1. trigonal sodium sulfite (#147): r2SCAN+U+rVV10 ρ 2.74 g/cc, formation energy ΔEcp relative to the most competing phases 64 meV atom⁻¹; vs lab value: density = 2.63 g/cm³ (printed as specific gravity)
2. monoclinic Cu₂SiTe₃ (#9): r2SCAN+rVV10 ρ 5.80 g/cc, formation energy ΔEcp relative to the most competing phases 21 meV atom⁻¹, cohesive energy Ec 3.51 eV atom⁻¹; vs lab value: Cu2SiTe3 (phase not stated): density = 5.47 g/cm³